Crystal; Space group; System; Method; Remark; Result
β-gallium oxide; C2/m; Ir_Ga, q = 0, 6-fold coordinated Ga site, host Ga–O bond lengths 1.94–2.07 Å; r2SCAN meta-GGA; such values missed their lab check, which had only other elements; "average initial-state Ga 2p core-level shift (CLS, binding-energy scale) from pristine bulk for 2 atoms in the shell 3.1 Å from the defect center, lower in value of the shell's 2 environments -0.08 eV; initial-state Ga 2p core-level binding energy shift relative to the pristine crystal, averaged over 2 atoms at 3.1 Å from the defect center (higher value of 2 inequivalent site types at that distance) 0.02 eV; Ga 2p XPS binding energy shift from the pristine host (initial-state approximation, one atom 3.3 Å away from the defect center) 0.02 eV; Ga 2p binding energy shift from the defect-free crystal in the initial-state approximation, for one atom 3.4 Å from the defect centre (lower value of 2 site types at this distance) -0.08 eV; initial-state Ga 2p core-level binding energy shift relative to the pristine crystal, averaged over 2 atoms at 3.4 Å from the defect center (higher value of 2 inequivalent site types at that distance) -0.01 eV"
geminal-silanol-terminated α-quartz SiO2(0001) (9.7 OH nm⁻²); -; "etch step (*O)SiF3 + ClF3(g) → *OClF2 + SiF4(g) (ClF3 breaking the last Si-O back bond; once the site has reacted with 1 HF), 1.44 nm² supercell"; r2SCAN+rVV10; "this method missed its lab check on barriers; a lower path may exist"; "reaction barrier measured from the adsorbed initial state 1.14 eV; relative TS energy (separated reactants = 0) 0.63 eV; activation energy of the reverse reaction starting from the adsorbed products 0.77 eV"
MoCl4* → MoCl3* + Cl* on Si-terminated tetragonal MoSi2(112) with 16.9 preadsorbed Si atoms/nm²; -; 1.24 nm² surface supercell; harmonic transition-state theory on rev-vdW-DF2; "this method missed its lab check on clean surfaces' barriers; the layer has a lower arrangement that the search missed; the surface itself rearranges; counts from the reactant's rearranged layer; the barrier may be too low, as DFT didn't follow the whole path; may be too fast, as any rise to the separated fragments isn't counted"; log10 of the reaction probability per incident gas molecule at 300 °C 0.0
the aqueous reaction SiH2F(SiH3) + NH2OH → SiH2F(ONH2) + SiH4; -; undissociated molecules at 1 mol/L in pure water, no explicit solvent; r2SCAN-D4/SMD//B3LYP-D4; checked against only a few measurements; ΔrG(25 °C) -101.4 kJ/mol